First-principles data

* L12 Fe3Ga in #221, Ir atom occupying a Ga lattice site, 1 out of 8: MS-PBEl density of states N(E) averaged over approximately EF ± 0.4 eV 0.625 states/eV per atom, spin polarization ratio near the Fermi energy -31.25 %, total spin magnetic moment of the cell 58.63 μB, max. atomic spin moment ms 2.507 μB
* Ti5V3Al2N6 in #156, Mn atom occupying a vanadium lattice site (site 1 of 3), 16.7% Mn-doped: TASK (remark: doubtful: the cells may be in different spin or electronic states, so their differences needn't come from the stated change) density of states N(E) averaged over approximately EF ± 0.4 eV 0.430 states/eV per atom
* Zr2PdSi2 in #71, neutral Pd antisite on the Si site, 35-atom supercell: HSEsol density of states N(E) averaged over approximately EF ± 0.4 eV 0.457 states/eV per atom
* PtPd9Zn2 in #123: DFT-PBEsol density of states N(E) averaged over approximately EF ± 0.4 eV 1.102 states/eV per atom
* Ti2MnSe4S2 in #12: DFT-r2SCAN density of states N(E) averaged over approximately EF ± 0.4 eV 0.242 states/eV per atom, spin polarization ratio near the Fermi energy 30.37 %, max. atomic spin moment ms 3.179 μB
* Ti2GaC in #166, neutral C self-interstitial, 64-atom supercell: DFT (LDA) density of states N(E) averaged over approximately EF ± 0.4 eV 0.419 states/eV per atom
* Co2AlSi in Fm-3m, As substituting for Si, 1 in 8: DFT-HSE06 density of states N(E) averaged over approximately EF ± 0.4 eV 0.194 states/eV per atom, spin polarization ratio near the Fermi energy 20.11 %, total spin magnetic moment of the cell 12.23 μB, max. atomic spin moment ms 0.979 μB
* Y10Ga3Sb3 in #189, neutral Ga self-interstitial, 32-atom supercell: vdW-DF2 density of states N(E) averaged over approximately EF ± 0.4 eV 0.854 states/eV per atom
* Ti5Pt3 in #65: DFT-PBEsol density of states N(E) averaged over approximately EF ± 0.4 eV 1.267 states/eV per atom
* CaLa3Ti4O12 in #6, F atom occupying an O lattice site (site 7 of 8), 1 out of 24: DFT-HSE06 (remark: doubtful: the cells may differ in a second way, such as a distortion that only some of them made, so their differences needn't come from the stated change) density of states N(E) averaged over approximately EF ± 0.4 eV 0.224 states/eV per atom
* filled skutterudite Co4SnSb12: rMGGAC density of states N(E) averaged over approximately EF ± 0.4 eV 0.301 states/eV per atom
* CuCr2O4 in I41/amd, Ag substituting for Cu, 1 in 4: AM05 density of states N(E) averaged over approximately EF ± 0.4 eV 0.531 states/eV per atom, spin polarization ratio near the Fermi energy 98.06 %, total spin magnetic moment of the cell 20 μB, max. atomic spin moment ms 2.563 μB
* GaB3N2P2 in Cm, Zn substituting for Ga (3-fold site), 1 in 4: r2SCAN+D3(BJ) density of states N(E) averaged over approximately EF ± 0.4 eV 0.035 states/eV per atom
* RuWO5 in #38: HSEsol density of states N(E) averaged over approximately EF ± 0.4 eV 0.154 states/eV per atom
* Sr6Au9Ag3Al11Cd in #3: HISS density of states N(E) averaged over approximately EF ± 0.4 eV 0.385 states/eV per atom
* Ti2CuAl3 in #166, neutral Cu vacancy defect, 48-atom supercell: DFT-PBEsol density of states N(E) averaged over approximately EF ± 0.4 eV 0.909 states/eV per atom
* A15 Cr3Si, Pd atom occupying a Cr lattice site, 1 out of 24: r2SCAN+rVV10 density of states N(E) averaged over approximately EF ± 0.4 eV 0.722 states/eV per atom
* MnAl5 in #182, neutral Mn vacancy defect, 36-atom supercell: v2-sregTM density of states N(E) averaged over approximately EF ± 0.4 eV 0.415 states/eV per atom, spin polarization ratio near the Fermi energy 11.27 %, total spin magnetic moment of the cell 4.241 μB, max. atomic spin moment ms 1.175 μB
* Ti5Sn3 in #193, Rh atom occupying a Ti lattice site (8-fold site), 1 out of 20: DFT-HSE06 density of states N(E) averaged over approximately EF ± 0.4 eV 0.534 states/eV per atom
* Ba2Mg3Ag in #166, neutral Ag vacancy defect, 24-atom supercell: DFT (LDA) density of states N(E) averaged over approximately EF ± 0.4 eV 0.895 states/eV per atom
* Mo3VSe7Te in P3m1, As substituting for Se (site 4 of 7), 1 in 21: DFT (LDA) density of states N(E) averaged over approximately EF ± 0.4 eV 0.261 states/eV per atom, spin polarization ratio near the Fermi energy -1.75 %, total spin magnetic moment of the cell 2.404 μB, max. atomic spin moment ms 0.964 μB
* Ti2C in #141: DFT-PBEsol density of states N(E) averaged over approximately EF ± 0.4 eV 0.521 states/eV per atom
* BaIr2PdGa4 in #166, neutral Ga vacancy defect (13-fold site), 32-atom supercell: DFT-PBEsol density of states N(E) averaged over approximately EF ± 0.4 eV 0.446 states/eV per atom
* Cu4SnSb in #216: DFT-PBEsol density of states N(E) averaged over approximately EF ± 0.4 eV 0.323 states/eV per atom